Calculated properties

HSE06 predicts that the (100) surface of Cd5S3Se2 (Immm) (5.8 Å film) has a theoretical bandgap energy of 0.0 eV.

HSE06 gives BaCaS2 (No. 194) a theoretical bandgap energy of 3.0 eV.

optB86b-vdW predicts that the (100) surface of Pd2NiAu3Sn6 (C2/m) (10.8 Å film) has a theoretical bandgap energy of 0.0 eV.

r²SCAN predicts that Ba3NiRu2Ir3Sb6 (No. 22) has a theoretical bandgap energy of 0.0 eV.

HISS gives a (100)-oriented BaCuCoF6 surface (No. 5) (film thickness 5.6 Å) a theoretical bandgap energy of 4.1 eV.

r²SCAN predicts that MgAg2TeSe4 (No. 74) has a theoretical bandgap energy of 0.0 eV.

HSE06 gives a (11-20)-oriented K6O2Se surface (No. 162) (film thickness 10.3 Å) a theoretical bandgap energy of 1.6 eV.

r2SCAN+rVV10 predicts that a (110)-oriented Cd2HgTe3 surface (No. 36) (film thickness 13.8 Å) has a theoretical bandgap energy of 1.4 eV.

PBEsol+D3(BJ) predicts that a (010)-oriented HgZn2Te3 surface (No. 9) (film thickness 19.8 Å) has a theoretical bandgap energy of 1.0 eV.

HISS predicts that the (001) surface plane of calcium carbonate (CaCO3) (No. 2) (film thickness 12.5 Å) has a theoretical bandgap energy of 7.1 eV.

M08-HX predicts that YIn2N3 (No. 71) has a theoretical bandgap energy of 4.2 eV.

r²SCAN predicts that Au10ZnAgSb2 (No. 139) has a theoretical bandgap energy of 0.0 eV.

M08-SO predicts that Sr3SiN3 (No. 148) has a theoretical bandgap energy of 2.1 eV.

Measurements on Ga2O3 (R-3c) find a band gap of 5.1 eV (α, corundum). HSE06 predicts that alpha-gallium sesquioxide has a theoretical bandgap energy of 4.6 eV.

optB88-vdW gives a (100)-oriented SrAg3Ga surface (No. 107) (film thickness 4.7 Å) a theoretical bandgap energy of 0.0 eV.

HSE06 gives a (110)-oriented Li8Pb3 surface (No. 12) (film thickness 12.1 Å) a theoretical bandgap energy of 0.0 eV.